[r²SCAN] hexagonal Ga2InNi3 [P6/mmm]: formation energy from the elements = -0.34 eV per atom
[Boltzmann equation in r2SCAN+rVV10] trigonal STeZr [P3m1] (remark: without scattering by electrons): κL anisotropy (max/min) at room temperature from the r²SCAN phonon BTE = 6.37, lowest directional κL at room temperature (r2SCAN, phonon BTE) = 1.91 W/(m K), r²SCAN+rVV10 κl,avg at room temperature = 8.7 W/(m K)
[derived from AMSET without the carriers' screening of phonons (r2SCAN's bands fitted to HSE06's, with spin-orbit coupling), and from the phonons' Boltzmann equation (r2SCAN+rVV10)] triclinic Nb2Se9 [P-1]: p-type zT_max at 600 K with κ_lat extrapolated from 300 K = 0.131
[HSE06, of the electrons alone, at long wavelengths] InO4V-III: double refraction = 0.051, refractive index = 1.907
[r2SCAN+rVV10] Ag2CdSiSeS3 [Cm]: ε(0) = 9.2
[r²SCAN] tetragonal BaPSn [P4/nmm]: incompressibility = 38 GPa
[PBE0] rhombohedral Li2O6TeZr [R3]: magnetic moment = 0.00 μB/atom
[r²SCAN] K2AgAu [Cmcm]: ρ = 5.28 g/cm^3, formation energy with respect to competing phases = 6 meV atom⁻¹, cohesive energy Ec = 2.17 eV per atom, DOS(EF) = 0.20 per eV per atom
[r²SCAN] orthorhombic Cu2MnS4Si [Pmn21]: ρ = 3.82 g/cm^3, formation energy with respect to competing phases = -9 meV atom⁻¹, cohesive energy Ec = 4.15 eV per atom; vs experimental value: density = 3.8 g/cm³ (orthorhombic)
[r2SCAN+rVV10] monoclinic In4S2Se3 [C2/m]: incompressibility = 51 GPa
[r²SCAN] LuBiS3 [R3c]: κL along the highest-κ direction at room temperature (r2SCAN, BTE) = 2.68 W/(m K)
[r2SCAN+rVV10] tetragonal Ba5Bi3F [I4/mcm]: incompressibility = 28 GPa